First-principles data

Crystal, Case, Theory, Remark, Result
As on Si's site near the interface of SiO2 on Si(001) (model 3), "1.6 Å into the amorphous SiO2 from interface 2, at a site bonded to 4 O", HISS, one site in one model; not converged with the cell's size; the same calculation in HSE06 missed its lab check, (+1/0) charge transition level above the Si VBM 0.69 eV
O vacancy near the interface of HfO2/SiO2 on Si(110), "0.2 Å into the amorphous SiO2 from interface 1, the upper (110) face of Si against SiO2, at a site bonded to 2 Si", HSE06 hybrid DFT, one site in one model; one charge is only metastable; this method missed its lab check, "(0/-1) charge transition level above the Si VBM 3.07 eV; (0/-1) charge transition level below the CBM of Si -1.94 eV; 0/-1 trap level above the valence band edge of amorphous SiO2 6.61 eV; trap depth below the conduction band of amorphous SiO2, 0/-1 transition 0.86 eV; 0/-1 trap level above the valence band edge of amorphous HfO2 5.92 eV; trap depth below the conduction band of amorphous HfO2, 0/-1 transition -0.37 eV"
regular Si-Si bond decorated with 2 H near the Si(001)/Si4O5N2 interface, 0.1 Å into the amorphous Si4O5N2 from interface 2, HSE06 hybrid DFT, one site in one model; a metastable level; the passivant doesn't stay bonded at the defect; the defect moves or rebonds away from this site; includes a wider rearrangement of the stack; this method missed its lab check, (+2/+1) charge transition level above the Si VBM 0.46 eV
In on Si's site near the interface of HfO2 on Si(001), "3.0 Å into the Si from interface 1, the upper (001) face of Si against HfO2", HSE06 hybrid DFT, one site in one model; this method missed its lab check, (+1/0) charge transition level above the Si VBM 0.03 eV; (0/-1) charge transition level above the Si VBM 0.33 eV